First-principles data

## ZrGeO4 (space group I-4m2)
DFT-HSE06 results
density: 5.122 g cm⁻³
avg. NN distance rNN: 1.920 Å
lattice parameter along the a axis: 3.814 Å
lattice parameter c: 10.15 Å
⟨d⟩ from the Zr site to its 6 NNs: 2.071 Å

## Ge8Si7C (space group R3m)
DFT-r2SCAN results
density: 4.051 g cm⁻³
avg. NN distance rNN: 2.318 Å
lattice parameter along the a axis: 3.854 Å
lattice parameter c: 75.52 Å
mean distance between the Ge site and its first-shell neighbors: 2.368 Å

## Gd2S3-type Y2O3 (space group Pnma)
DFT-r2SCAN results
density: 5.855 g cm⁻³
avg. NN distance rNN: 2.266 Å
lattice parameter along the a axis: 5.977 Å
b-axis length: 3.316 Å
lattice parameter c: 12.93 Å
shortest Y–X distance (X any atom): 2.226 Å
experiment: Y2O3 (Ia-3): density 5.01 g/cm³ (theoretical density)

## Pt4PdFe7 (space group P-1)
DFT-PBEsol results
density: 13.52 g cm⁻³
avg. NN distance rNN: 2.577 Å
lattice parameter along the a axis: 5.244 Å
b-axis length: 5.835 Å
lattice parameter c: 5.994 Å
⟨d⟩ from the Fe site to its 12 NNs: 2.639 Å

## Ca2Pd2Al (space group Fdd2)
DFT-PBEsol results
density: 4.963 g cm⁻³
avg. NN distance rNN: 2.707 Å
lattice parameter along the a axis: 9.914 Å
b-axis length: 15.19 Å
lattice parameter c: 5.687 Å
⟨d⟩ from the Ca site to its 15 NNs: 3.357 Å

## ScIrCo2 (space group P4/mmm)
DFT-r2SCAN results
remark: doubtful: a missing or small moment may come from starting with too little spin, or none
density: 11.23 g cm⁻³
avg. NN distance rNN: 2.637 Å
lattice parameter along the a axis: 3.774 Å
lattice parameter c: 3.686 Å
⟨d⟩ from the Co site to its 12 NNs: 2.648 Å

## Ca2Co3P (space group R-3m)
DFT-PBEsol results
density: 5.611 g cm⁻³
avg. NN distance rNN: 2.529 Å
lattice parameter along the a axis: 5.090 Å
lattice parameter c: 11.39 Å
⟨d⟩ from the Co site to its 12 NNs: 2.686 Å

## LuSnO (space group P4/nmm)
DFT-PBEsol results
density: 9.161 g cm⁻³
avg. NN distance rNN: 2.465 Å
lattice parameter along the a axis: 3.863 Å
lattice parameter c: 7.525 Å
⟨d⟩ from the Lu site to its 4 NNs: 2.188 Å